{"formula": "LiInAsCl", "sg": "R3m", "case": "Se substituting for Cl, 1 in 7", "xc": "PBE+D3(BJ)", "remark": "doubtful", "net spin moment of the cell [μB]": 0.034, "largest spin moment on one atom [μB]": 0.002}
{"formula": "ZrPtGe₂", "sg": "Pmma, no. 51", "xc": "GGA-PBE", "remark": "doubtful: it includes the strain energy of another functional's geometry", "formation energy [eV/atom]": -0.56}
{"formula": "(110) gallium antimonide-I surface", "case": "8.8 Å thick", "xc": "GGA-PBE", "electron affinity [eV]": 4.01, "observed": "electron affinity = 4.06 eV (single crystal, (110) face, photoelectric threshold minus gap)"}
{"formula": "alpha-NaH2N", "sg": "Fddd", "case": "neutral N interstitial, 32-atom cell, from the pure elements", "xc": "MACE-MPA-0 (machine-learned potential)", "remark": "doubtful: it relaxed to a cell whose proportions differ from the given one's by over 8%", "formation energy [eV]": 1.40}
{"formula": "LaSi₂TaO₈", "sg": "I4̄m2, no. 119", "xc": "MACE-MPA-0+D3(BJ) (machine-learned potential)", "elastic constant C44 [GPa]": 60.68, "Poisson's ratio (Hill average)": 0.329, "longitudinal speed of sound in a polycrystal [km/s]": 7.008, "transverse speed of sound in a polycrystal [km/s]": 3.537, "elastic Debye temperature [K]": 517.0}
{"formula": "Si3GeO8", "sg": "P1", "case": "neutral Ge-on-Si antisite (site 2 of 3), 24-atom cell", "xc": "HSE06@PBE", "calculated widest gap near the Fermi level [eV]": 6.627, "calculated gap between filled and empty levels [eV]": 6.627}
{"formula": "(110) rocksalt lead telluride surface", "sg": "Fm3̄m, no. 225", "case": "11.5 Å thick", "xc": "GGA-PBEsol", "surface energy [J/m2]": 0.43}
{"formula": "GeSi₆", "sg": "Cm, no. 8", "case": "neutral Si on the Ge site (Si_Ge) (site 2 of 2), 42-atom cell, Si-rich growth conditions", "xc": "PET-OMat-S (machine-learned potential)", "formation energy [eV]": -0.02}
{"formula": "ZrNb3C2N2", "sg": "P3m1", "case": "(11-20) surface, 7.7 Å film", "xc": "GGA-PBEsol", "mean distance to the nearest neighbour [Å]": 2.113, "distance between the film's outermost nuclei [Å]": 6.343, "shortest distance between two atoms [Å]": 2.011}
{"formula": "(101̄0) InGa₅As₆ surface", "sg": "P31m, no. 157", "case": "18.2 Å thick", "xc": "GGA-PBEsol", "mean distance to the nearest neighbour [Å]": 2.452, "distance between the film's outermost nuclei [Å]": 16.96, "shortest distance between two atoms [Å]": 2.395}
{"formula": "ordered Sc₀.₅Al₀.₅N", "sg": "P4/mmm, no. 123", "xc": "GGA-PBEsol", "volume [Å³/atom]": 9.9}
{"formula": "Pb₃Si₂C₃", "sg": "P3m1, no. 156", "xc": "LDA", "density of states within about 0.2 eV of the Fermi level [states/eV per atom]": 0.160}